{"compound": "EtOH adsorbed on amorphous InGaZnO4 with 6.9 OH per nm²", "system": "coverage 0.86 per nm², intact", "method": "r2SCAN+rVV10", "remark": "one small patch, and a learned potential made the glass; the surface is metastable, as it has a lower form", "d_min(O_ads-Ga_surf) [Å]": 2.19, "d_min(H···O) of O-H···O hydrogen bonds, adsorbate H to acceptor [Å]": 1.64, "largest O-H bond length change upon adsorption [Å]": 0.038, "largest C-O bond length change upon adsorption [Å]": 0.012}
{"compound": "dried amorphous SiO₂ surface with strained, exposed Si and a free OH density of 1.4 nm⁻²", "system": "surface Si atom (bonded to 4 O, and to N of the adsorbate; 1.5 Å below the adsorbate-free surface's top heavy atom) beside intact adsorbed 1,2,4-triazole, surface coverage 0.69 nm⁻²", "method": "r2SCAN ΔSCF on r2SCAN+rVV10 geometries", "remark": "its lab check passed, but had no case like this; one small patch, and a learned potential made the glass; the surface is metastable, as it has a lower form", "BE(Si 2p3/2) relative to E_vac of the surface prior to adsorption (single-line experimental calibration) [eV]": 109.28, "E_B(Si 2p3/2) − E_B(substrate Si 2p3/2) [eV]": 0.47, "Si 2p3/2 XPS shift due to initial-state effects, measured from the substrate's own peak [eV]": 0.73, "final-state relaxation term in BE(Si 2p3/2) − BE(substrate Si 2p3/2) [eV]": -0.26}
{"compound": "the reaction AlH(Me-amd)* → Al(Me-amd)* + H* on Al-terminated RuAl(100)", "system": "Me-amd: N,N'-dimethylacetamidinate", "method": "harmonic transition-state theory on r2SCAN+rVV10//rev-vdW-DF2", "remark": "the same calculation in rev-vdW-DF2 missed its lab check on barriers", "log10 k_f(200 °C) in s⁻¹": 2.8, "log10 k_f(300 °C) in s⁻¹": 4.6, "log10 k_f(400 °C) in s⁻¹": 5.9, "log10 of the reverse rate constant in s⁻¹ at 300 °C, per site at unit coverages": 12.0}
{"compound": "two layers of pseudomorphic Al on Ru(0001)", "method": "r2SCAN+rVV10", "remark": "the added element's arrangement is assumed", "electron work function [eV]": 4.02}
{"compound": "surface reaction SiF₃_ads → SiF₂_ads + F_ads on single-crystal Rh(211)", "method": "rev-vdW-DF2", "remark": "not checked against measurements", "ΔE_r (each adsorbed species calculated separately) [eV]": 0.36}
{"compound": "β-phase Si₃N₄(0001) covered by 6.0 OH and 6.0 NH per nm²", "system": "RuO4 adsorbed, 1.50 nm² supercell", "method": "transition-state theory on r2SCAN+rVV10", "remark": "not checked against measurements; the slab has a lower form", "Arrhenius E_des for intact molecular desorption at 250 °C [eV]": 0.38, "log10 of the pre-exponential factor for molecular desorption in s⁻¹ at 250 °C": 15.4, "log10 of the first-order rate constant for molecular desorption in s⁻¹ at 150 °C": 10.8, "log10 of the first-order rate constant for molecular desorption in s⁻¹ at 250 °C": 11.7, "log10 of the first-order rate constant for molecular desorption in s⁻¹ at 350 °C": 12.3, "log10 of the first-order rate constant for molecular desorption in s⁻¹ at 450 °C": 12.7}
{"compound": "rutile-structured TiO₂", "system": "epitaxial (111) film, +0.5% misfit strain, C2/c phase, ideal rutile frame with a ≤ b", "method": "PBEsol on r2SCAN+rVV10 geometries", "remark": "not checked against measurements; its symmetry isn't settled", "average titanium Born charge along a [e]": 6.22, "average Born effective charge of Ti along the b axis [e]": 6.22, "mean cc component of the Born effective charge tensor of Ti [e]": 7.66, "average oxygen Born charge along a [e]": -3.11, "average Born effective charge of O along the b axis [e]": -3.11, "mean cc component of the Born effective charge tensor of O [e]": -3.83}
{"compound": "a regular Si-O bond near the interface of HfO2/SiO2 on Si0.75Ge0.25(001) strained to Si", "system": "0.5 Å into the amorphous SiO2 from interface 1, the upper (001) face of Si0.75Ge0.25 against SiO2, total charge 0, reaction: Si-O + NH3 → Si-NH2 + H-O", "method": "HSE06 + transition-state theory with a kT/h prefactor", "remark": "one path at one site in one model; may include a change elsewhere in the stack; the products have a lower arrangement; not checked against measurements", "log10 k_−1 (k_−1 in s⁻¹, reverse step, ZPE-corrected) at 125 °C": 6.7, "log10 k_−1 (k_−1 in s⁻¹, reverse step, ZPE-corrected) at 400 °C": 9.5}
{"compound": "amorphous In-Ga-Zn oxide (In:Ga:Zn = 4:2:3)", "system": "In atom (bonded to 6 O; 3.67 Å from the defect) at interstitial H (charge -1; as H on metal; nearest metals Zn at 1.6 Å, In at 2.1 Å, In at 2.9 Å, In at 3.0 Å and In at 3.1 Å)", "method": "LAK on r2SCAN geometries", "remark": "such values missed their lab check, which had only other elements; a learned potential made the glass; usually not the lowest form at this charge", "C_Q (e²qQ/h) of ¹¹⁵In [MHz]": -174}
{"compound": "an interstitial O2 molecule in amorphous In-Ga-Zn oxide (In:Ga:Zn = 3:2:1)", "system": "at a site beside a void where it rests at charge 0 as a triplet O2 molecule, with O bonded to no metal, and O bonded to no metal, Fermi level at the conduction band minimum, against O2 gas", "method": "HSE06 (relaxed in HSE06)", "remark": "a learned potential made the glass; not checked against measurements, and a related check on crystals missed; without dispersion; one site in one model; includes a lasting rearrangement of the glass", "energy of formation for charge state -2 [eV]": 0.32}
{"compound": "H-terminated Si(100)-(2×1), one H per surface dimer atom", "system": "reaction MoCl5 → MoCl4* + Cl* (opening one of the surface's Si-Si bonds), 1.18 nm² surface unit cell, gas-phase pressure of 10 Pa", "method": "transition-state theory on optB88-vdW//r2SCAN+rVV10", "remark": "r2SCAN+rVV10 missed its lab check on sticking probabilities; a lower path may exist; the product can fall back, so it assumes a further step that takes 1 s; with estimated vibrations", "log10(net TOF / s⁻¹) at 150 °C, without competing reactions": -5.8, "log10(net TOF / s⁻¹) at 250 °C, without competing reactions": -6.5, "log10(net TOF / s⁻¹) at 350 °C, without competing reactions": -7.6, "log10(net TOF / s⁻¹) at 450 °C, without competing reactions": -8.4}
{"compound": "hexagonal GaN", "system": "vacant gallium site next to gallium-site scandium, total magnetization (μB): 2 for q = +1, 3 for q = 0", "method": "HISS", "remark": "may be a broken-symmetry spin state; the spin is unsure; the pair isn't bound at some charges; this method missed its lab check", "trap level E_t − E_v (+1/0) [eV]": 1.09, "trap depth E_c − E_t (+1/0) [eV]": 2.96}